| Compound | Case | Functional | Remark | Arrhenius activation energy Ea with the adsorbed state as initial state, T = 250 °C [eV] | log10 of the first-order pre-exponential factor for reaction of the adsorbed species in s⁻¹ at 250 °C | log k (base 10, k in s⁻¹) for the surface reaction from the adsorbed state at 250 °C | log10 of the gross forward rate per site in s⁻¹ at 250 °C, not corrected for the reverse reaction |
|---|---|---|---|---|---|---|---|
| methylated amorphous SiO2 (a model of SiOCH), with 2.8 Si-CH3 and 1.4 OH per nm², carrying the product of O-H* + Ru(EtCp)2 → O-Ru(EtCp)* + EtCpH | reaction Ru(EtCp)* + H2 → RuH* + EtCpH, supercell area 1.45 nm², p_gas = 10 Pa | transition-state theory on r²SCAN+rVV10 | not checked against measurements; a lower path may exist; a spin crossing wasn't calculated; one patch of a glass that a learned potential made; the precursor's own reaction is doubtful; the slab may have a lower form | 1.80 | 13.3 | -4.0 | -10.1 |